Calculated properties

According to DFT (r2SCAN), Pb3Sn2Si3 (space group Cmm2, #35) has a N(E) within ~0.2 eV of E_F of 0.115 states/eV per atom. At the DFT (r2SCAN) level, Pt2Nb (space group Immm, #71) (under +1.5% shear between [100] and [001]) shows a N(E) within ~0.2 eV of E_F of 0.524 states/eV per atom, a mean Fermi velocity ⟨v_F⟩ of 6.421 10⁵ m/s, a strain-induced change in total energy of 0.851 meV per atom and a σ_shear of 1.167 GPa. At the SCAN level, Fe4Nb (space group I4/mmm, #139) shows a total magnetic moment per atom of 1.75 μB/atom. According to r²SCAN+SOC, In3Al2GaP5Bi (space group Cm, #8) (remark: doubtful: it includes the strain energy of another functional's geometry) has an E_mix (ref. In3Al3P5Bi and In3Ga3P5Bi, both Cm) of 1.454 meV per atom. At the PET-OMat-S (machine-learned potential) level, Nb2TaZrGe2 (space group P4mm, #99) shows a cell volume per atom of 18.1 Å3/atom. According to PET-MAD-S 1.6 (machine-learned potential), Sr3PBr3 (space group Pm-3m) has a cell volume per atom of 34.0 Å3/atom. According to DFT (r2SCAN), SnIn2Al2O8 (space group C2/m, #12) has a mass density of 5.344 g/cm³, a ⟨d_NN⟩ of 1.879 angstrom, a unit cell dimension b of 3.181 angstrom, a unit-cell parameter c of 9.769 angstrom, a β angle of the conventional unit cell of 123.4 ° and an In–neighbour distance averaged over the 4 closest atoms of 2.136 angstrom. At the DFT-LDA level, LiFeF6 (space group R-3) shows a heat of formation of -2.36 eV atom⁻¹. At the SCAN level, TiWS2Te2 (space group P-6m2) (remark: doubtful: it includes the strain energy of another functional's geometry) shows a heat of formation of -0.69 eV atom⁻¹. According to DFT (r2SCAN), HgCd3Sb4As2P2 (space group Cm, #8) has an As–neighbour distance averaged over the 6 closest atoms of 2.838 angstrom and a P–neighbour distance averaged over the 6 closest atoms of 2.778 angstrom. According to hybrid DFT (HSE06), iron orthotantalate (space group I-4m2, #119) ((001)-plane biaxial strain: -2.4%) has a highest zone-center phonon frequency of the computed cell of 1007 cm-1, a strain-induced change in total energy of 14.55 meV per atom and a mean in-plane stress σ_∥ (positive = tensile) of -7.791 GPa. According to DD-r²SCANH, ZnMgSi2Sb3P (space group P1, #1) (under uniaxial strain of -1.6% in the [001] direction) has a theoretical direct band gap of 1.260 eV. At the r²SCAN+SOC level, Heusler SnRu2Zr shows a cell volume per atom of 16.6 Å3/atom. According to hybrid DFT (HSE06), Sn2Al3RhTi3 (space group P-62m, #189) (in the Sc3RhAl3Sn2 lattice) has a total magnetic moment per atom of 0.37 μB/atom. At the DFT (PBEsol) level, TiWO4 (space group Imm2, #44) shows a B_0 of 88 GPa. At the DFT (r2SCAN) level, BeMgCsBr5 (space group P1, #1) shows a cell volume per atom of 33.6 Å3/atom.